compound & space group & system & theory & average distance from Se to its 7 nearest neighbors [Å] \\
\hline
K$_2$Tl$_2$SeS & Pmc2$_1$, orthorhombic & superlattice with 1/1 periodicity & r²SCAN & 3.195 \\